1. LaCo<sub>2</sub>Al<sub>9</sub> (space group #141): r2SCAN density of states at the Fermi level 0.46 per eV per atom
2. Mg5Pt4Sn (space group P4/mmm): r2SCAN first-neighbor distance r(Mg–Pt) 2.70 Å, shortest Sn–Sn bond length 3.02 Å
3. BaRu<sub>2</sub>B<sub>2</sub> (space group #139): r2SCAN mean Bader atomic volume of barium 27.2 Å3, mean Bader atomic volume of ruthenium 19.0 Å3, mean Bader atomic volume of boron 12.6 Å3
4. Fe<sub>9</sub>Co<sub>7</sub> (space group #221): r2SCAN heat of formation -0.20 eV/atom
5. Sr3Pt3Ga (space group C2/m): r2SCAN gallium electric field gradient (V<sub>zz</sub>) 4.03 ×10²¹ V/m², EFG asymmetry (Ga) 0.10, Ga quadrupolar coupling constant C<sub>Q</sub> (absolute value) 16.6 MHz, highest ν<sub>NQR</sub>(Ga) 8.34 MHz
6. Sr<sub>2</sub>La<sub>6</sub>Cu<sub>7</sub>FeO<sub>20</sub> (space group #6): r2SCAN Néel point 404 K, mean-field critical temperature 609 K, Weiss temperature -324 K, maximum magnon velocity v<sub>max</sub> 88 km s⁻¹, magnon velocity (minimum) 50 km s⁻¹
7. La<sub>3</sub>CoAlS<sub>7</sub> (space group #173): r2SCAN effective mass of electrons 35.00 mₑ
8. Y<sub>6</sub>SbO<sub>12</sub> (space group #148): r2SCAN mean net atomic charge of Y from Bader analysis 2.24 e, mean net atomic charge of Sb from Bader analysis 3.04 e, mean net atomic charge of O from Bader analysis -1.37 e